KSe (space group P63/mmc) was studied in r²SCAN, where its highest Gamma-point phonon wavenumber of the calculated cell equals 255.4 cm-1.
SbPO5 (space group P4/nmm) was studied in r²SCAN, where its highest Gamma-point phonon wavenumber of the calculated cell equals 1161 cm-1.
Within r²SCAN, Ga₄SSn₂Te (space group I4̄, tetragonal) is found to have a highest Gamma-point phonon wavenumber of the calculated cell of 246.0 cm-1 and a Ga₂SnTe–Ga₂SnS mixing energy (I4̄2d endmembers as reference) of 12.49 meV atom⁻¹.
AgAu₃C₄N₄S₄ (space group Pm, monoclinic) was studied in PET-OMAD-S+D3(BJ) (machine-learned potential), where its highest Gamma-point phonon wavenumber of the calculated cell equals 2175 cm-1.
Ag₃Al₄In₂Li₃Se₁₂ (space group I4̄, tetragonal) was studied in r²SCAN, where its highest Gamma-point phonon wavenumber of the calculated cell equals 382.5 cm-1 and its Ag₃InAl₂Se₆–Li₃InAl₂Se₆ mixing energy (I4̄ endmembers as reference) equals -2.264 meV atom⁻¹.
Within HISS, Bi₂CaCdK₂ (space group P4̄m2, tetragonal) is found to have a highest Gamma-point phonon wavenumber of the calculated cell of 198.6 cm-1.
GdOSi (space group C2/m, monoclinic) (+2% uniaxial strain along [11-20]) was studied in r²SCAN, where its highest Gamma-point phonon wavenumber of the calculated cell equals 492.5 cm-1, its maximum local spin moment equals 6.907 Bohr magnetons, its total energy per atom referenced to zero strain equals 3.638 meV atom⁻¹ and its uniaxial stress (+ tensile, − compressive) equals 3.262 GPa.
F₄Rb₂V (space group I4/mmm, tetragonal) (-0.5% biaxial strain in the (001) plane) was studied in GGA-PBEsol, where its highest Gamma-point phonon wavenumber of the calculated cell equals 505.8 cm-1, its maximum local spin moment equals 2.309 Bohr magnetons, its total energy per atom referenced to zero strain equals 0.321 meV atom⁻¹ and its mean in-plane stress σ∥ (positive = tensile) equals -0.623 GPa.
ordered Zn₀.₂₅Cd₀.₇₅Te (space group Amm2, orthorhombic) was studied in r²SCAN, where its highest Gamma-point phonon wavenumber of the calculated cell equals 167.1 cm-1 and its ZnTe–CdTe mixing energy (P42/mnm endmembers as reference) equals 11.03 meV atom⁻¹.
Within HSE, BaCu₂O₃ (space group Cmmm, orthorhombic) (remark: doubtful: differences from other cells or methods may come from unequal k-meshes, smearings or other settings) is found to have a highest Gamma-point phonon wavenumber of the calculated cell of 608.6 cm-1.
fluorite-type BaCl₂ was studied in r²SCAN, where its highest Gamma-point phonon wavenumber of the calculated cell equals 191.4 cm-1.
MgN₂Sb₂Sr₅ (space group I4/mmm, tetragonal) was studied in DFT-LDA, where its highest Gamma-point phonon wavenumber of the calculated cell equals 440.4 cm-1.
Within DFT-LDA, BiO₃Sc (space group R3c, rhombohedral) is found to have a highest Gamma-point phonon wavenumber of the calculated cell of 673.2 cm-1.
Within r²SCAN, ordered Rb₁.₅K₀.₅Po (space group P4̄m2, tetragonal) is found to have a highest Gamma-point phonon wavenumber of the calculated cell of 101.3 cm-1 and a K₂Po–Rb₂Po mixing energy (Fm3̄m endmembers as reference) of 4.356 meV atom⁻¹.
AsBe₂PRa (space group Cmcm, orthorhombic) was studied in HSE, where its highest Gamma-point phonon wavenumber of the calculated cell equals 559.4 cm-1 and its RaBe₂P₂–RaBe₂As₂ mixing energy (I4/mmm endmembers as reference) equals 1.327 meV atom⁻¹.
Br₂ClLi₃ (space group Imm2, orthorhombic) was studied in r²SCAN, where its highest Gamma-point phonon wavenumber of the calculated cell equals 370.4 cm-1.
Cl₄K₂O₂Ru (space group I4/mmm, tetragonal) was studied in GGA-PBEsol, where its highest Gamma-point phonon wavenumber of the calculated cell equals 894.5 cm-1.
ordered Si₀.₇₅Ge₀.₂₅O₂ (space group P2, monoclinic) was studied in GGA-PBEsol, where its highest Gamma-point phonon wavenumber of the calculated cell equals 872.3 cm-1 and its GeO₂–SiO₂ mixing energy (Pbcn endmembers as reference) equals 12.77 meV atom⁻¹.
In₅Mg₃Pt₄ (space group P4̄3m, cubic) was studied in HSE, where its highest Gamma-point phonon wavenumber of the calculated cell equals 232.6 cm-1.
C₂NTiV₂ (space group C2, monoclinic) was studied in PET-OMAD-S (machine-learned potential), where its highest Gamma-point phonon wavenumber of the calculated cell equals 709.5 cm-1 and its Ti₃C₂N–V₃C₂N mixing energy (Immm endmembers as reference) equals 11.40 meV atom⁻¹.
BeSe₂Zn (space group P4̄m2, tetragonal) was studied in DFT-LDA, where its highest Gamma-point phonon wavenumber of the calculated cell equals 525.6 cm-1 and its ZnSe–BeSe mixing energy (F4̄3m endmembers as reference) equals 24.25 meV atom⁻¹.
PbSeSnTe (space group P2₁/m, monoclinic) was studied in r²SCAN, where its highest Gamma-point phonon wavenumber of the calculated cell equals 122.5 cm-1.
Within CHGNet 0.3.0 (machine-learned potential), MnRu₂Sn (space group R3̄m, rhombohedral) is found to have a highest Gamma-point phonon wavenumber of the calculated cell of 146.3 cm-1.
Within rVV10, ordered Hf₀.₅Ti₀.₅S₃ (space group Pm, monoclinic) is found to have a highest Gamma-point phonon wavenumber of the calculated cell of 534.1 cm-1 and a HfS₃–TiS₃ mixing energy (P21/m endmembers as reference) of 10.11 meV atom⁻¹.
Within r²SCAN, Hf6VMoSi4 (space group C2/m) is found to have a highest Gamma-point phonon wavenumber of the calculated cell of 362.7 cm-1 and a Hf₃MoSi₂–Hf₃VSi₂ mixing energy (Cmmm endmembers as reference) of 2.983 meV atom⁻¹.
MgHgTeSe (space group Pmm2) was studied in B3LYP+SOC, where its highest Gamma-point phonon wavenumber of the calculated cell equals 251.0 cm-1 and its MgHgTe₂–MgHgSe₂ mixing energy (P4̄m2 endmembers as reference) equals 14.59 meV atom⁻¹.
Within HSE, O₄PtRu (space group Cmmm, orthorhombic) (remark: doubtful) is found to have a highest Gamma-point phonon wavenumber of the calculated cell of 797.5 cm-1.
Within GGA-PBEsol, BiCrCuO₆Sc (space group Cm, monoclinic) (remark: doubtful) is found to have a highest Gamma-point phonon wavenumber of the calculated cell of 623.6 cm-1.
Within r²SCAN+D3(BJ), Au₂GaInTe₄ (space group P1, triclinic) is found to have a highest Gamma-point phonon wavenumber of the calculated cell of 238.6 cm-1.
Within PET-OMat-S (machine-learned potential), ordered Ta₀.₅Nb₀.₅Pt₅ (space group C2/m, monoclinic) is found to have a highest Gamma-point phonon wavenumber of the calculated cell of 188.4 cm-1 and a NbPt₅–TaPt₅ mixing energy (Cmmm endmembers as reference) of -0.057 meV atom⁻¹.
Within DFT-LDA, ordered CoSi₁.₅Ge₀.₅ (space group Pn3̄m, cubic) is found to have a highest Gamma-point phonon wavenumber of the calculated cell of 365.2 cm-1 and a CoSi₂–CoGe₂ mixing energy (Fm3̄m endmembers as reference) of 31.53 meV atom⁻¹.
ZnO (space group F-43m) was studied in r²SCAN, where its highest Gamma-point phonon wavenumber of the calculated cell equals 545.1 cm-1.